Simulation summary

compound; space group; system; method; remark; result; expt.
LiCd2InSe4; I-42m; -3% biaxial strain in the (001) plane; HSE; -; "lattice constant a 5.896 Å; lattice constant c 12.44 Å; density 5.086 g/cm³; mean distance to the nearest neighbour 2.563 Å; shortest distance from Li to its first shell of neighbours 2.524 Å; longest distance from Li to its first shell of neighbours 2.524 Å"; -
In₃B₃N₄P₂; Amm2, #38; at a pressure of 5 GPa; SCAN+rVV10; doubtful; density of states within about 0.4 eV of the Fermi level 0.188 states/eV per atom; -
BaCdTiSe4; P21/m; -1% biaxial strain in the (100) plane; EV93; doubtful; mean electron effective mass 2.69 m_e; -
1T-NbTe₂; -; under uniaxial strain of -1.6% in the [11-20] direction; HISS; -; computed band gap 0.00 eV; unstrained NbTe2 (phase not stated): band gap = 0 eV (metallic, no gap)
Pt₃Cu₄Sn; C2/m, #12; -; GGA-PBEsol; -; volume 13.9 Å³/atom; -
ScU₃Cu₈Si₈; I4mm, #107; -; r²SCAN; -; "density of states within about 0.4 eV of the Fermi level 0.587 states/eV per atom; spin polarisation near the Fermi level 45.82 %; largest spin moment on one atom 2.337 μB"; -
Nb₂MoO₆; P-31c, #163; -; r²SCAN; -; "density 6.162 g/cm³; mean distance to the nearest neighbour 2.010 Å; lattice constant a 4.972 Å; lattice constant c 9.511 Å"; -
FeS₆F₂; P-1, #2; spins antiparallel between neighbouring (001) planes; MS0; doubtful: it includes the strain energy of another functional's geometry; energy relative to the ferromagnetic start -1.06 meV per Fe atom; -
LiAuH₂S₂; Pm, #6; -; GW (G0W0 from PBE); -; computed band gap 1.68 eV; -
Zn7HgSe7Te; P3m1; -; Stillinger-Weber (force field); -; "elastic constant C44 22.42 GPa; Poisson's ratio (Hill average) 0.318; longitudinal speed of sound in a polycrystal 4.321 km/s; transverse speed of sound in a polycrystal 2.232 km/s; elastic Debye temperature 257.4 K"; -
EuFCl; P4/nmm, #129; under uniaxial strain of +1% in the [001] direction; GGA-PBEsol; -; mean transverse strain -0.344 %; -
hexagonal WSi₂; P6₂22, #180; +2% [0001] uniaxial strain, lateral dimensions fixed; GGA-PBEsol; -; "median energy of the optical transitions 3.038 eV; energy relative to the unstrained cell 6.783 meV/atom; uniaxial stress, positive in tension 7.986 GPa"; -